{"compound": "Pt3Ni4", "space_group": "Cm", "system": "no spin", "method": "r2SCAN", "remark": "doubtful: it includes the strain energy of another functional's geometry", "total energy minus that of the run with ferromagnetic starting moments [meV per Ni atom]": 135.9}